Computed values

compound  case  theory  remark  segregation energy from the seventh atomic layer to the top atomic layer (negative if favourable) [eV]  segregation energy from the seventh atomic layer to the third atomic layer (negative if favourable) [eV]  segregation energy from the seventh atomic layer to the fifth atomic layer (negative if favourable) [eV]
adsorbate-free InP(001) in the 2×4 mixed-dimer structure  neutral Sb atom on P's site, A = 2.77 nm² per surface cell  RPBE//r²SCAN+rVV10  r2SCAN+rVV10 missed its lab check  -0.86  -0.33  -0.10
clean InP(001)-2×4 with mixed dimers  neutral Bi atom on P's site, 2.77 nm² cell  HSE06-D3(BJ)//r²SCAN+rVV10  r2SCAN+rVV10 missed its lab check  -1.17  -0.59  -0.18
adsorbate-free InP(001) in the 2×4 mixed-dimer structure  neutral Si atom on P's site, A = 2.77 nm² per surface cell  HSE06-D3(BJ)//r²SCAN+rVV10  r2SCAN+rVV10 missed its lab check; a carrier lies partly on the slab's underside; its electronic state is in doubt  -0.63  -0.55  -0.17